Computed values

scalar-relativistic r2SCAN gives an isolated neutral Ne–Hf atom pair (lowest-energy state found, ratio of the interatomic potential to the unscreened nuclear repulsion) (remark: not checked against measurements; lacks spin-orbit coupling, which matters here) an interatomic screening function at 1.4 Å separation of 0.00176, an interatomic screening function at 1.5 Å separation of 0.00122, an interatomic screening function at 1.6 Å separation of 0.000856, an interatomic screening function at 1.8 Å separation of 0.000421, an interatomic screening function at 2 Å separation of 0.000221 and an interatomic screening function at 2.2 Å separation of 0.000133.

spin-polarized r2SCAN+rVV10 on geometries relaxed without spin predicts that a Pca21 HfO2(001) capacitor with VO2-terminated SrVO3(001) electrodes under short-circuit boundary conditions (8 cation planes thick, cubic perovskite SrVO3 strained to fit the film, abrupt single-domain model, polarization counted from cubic fluorite) (remark: the same calculation in r2SCAN+rVV10 missed its lab check; the electrode is strained by up to 7.2%; an electrode reconstructed; sensitive to spin; includes any change in the interface's bonding) has a change in electron barrier height on polarisation reversal (pointing away from the electrode minus towards it) of -0.72 eV.

HSE06 on r2SCAN geometries gives an In atom (with a share of the trapped electrons; neighbours O at 2.09, 2.12 and 2.19 Å; nearest metal Ga at 2.48 Å; 2.64 Å from the defect) at interstitial H (charge -1; as a hydroxyl; nearest metals Ga at 2.3 Å, Ga at 2.4 Å, In at 2.6 Å, Ga at 2.8 Å and Ga at 3.0 Å) in amorphous indium gallium oxide with an atomic In:Ga ratio of 1:5 (remark: such values missed their lab check, which had only other elements; a learned potential made the glass; metals trap two of the electrons, and in HSE06 such forms are almost never as stable as charge +1) a nuclear quadrupole interaction constant C_Q(¹¹⁵In) of -424 MHz and a η_Q of 0.83.

r2SCAN+rVV10//rev-vdW-DF2 predicts that CH2C adsorbed on the Ru(10-11) surface (remark: the same calculation in rev-vdW-DF2 missed its lab check) has a formation energy referenced to gas-phase CH4 and H2 of 1.26 eV.

r2SCAN+rVV10 gives Co(0001)-supported Ru3 cluster (most stable structure located, not reacted with the substrate) (remark: this method missed its lab check; its magnetic state differs between methods) a cluster binding energy per atom vs. separated adatoms on the surface (positive = bound) of 0.27 eV, a detachment energy of one atom to an isolated adatom of 0.55 eV, an excess energy per atom relative to the bulk metal of 1.47 eV and a cohesive energy per atom of the adsorbed cluster, including its bonding to the surface, vs. free atoms (positive = bound) of 5.20 eV.

r2SCAN+rVV10 predicts that pyridine adsorbed on OH-terminated amorphous Al2O3 (7.2 OH nm⁻²) (1.11 nm² supercell) (remark: not checked against measurements; includes a surface proton's move; one patch of a glass that a learned potential made; the slab has a lower form) has a ΔE_ads for the molecularly adsorbed state (negative = stable) of -1.47 eV.

RPBE on r2SCAN+rVV10 geometries predicts that single Rh atom on free-standing ML 1T-HfS2 with a top-bottom S vacancy pair at the shortest possible separation (remark: not checked against measurements; leaving the opening costs more) has a penetration barrier through the sheet from the landing site of 1.62 eV.

r2SCAN meta-GGA predicts that Cu_Si in low quartz (silica) (total magnetic moment 4 μB for q = +1 and 3 μB for q = 0) (remark: the same atoms are lower as another defect; one charge would lose its carrier to a band; this method missed its lab check) has an E(+/0) - E_VBM of -0.07 eV and an E_CBM - E(+/0) of 6.68 eV.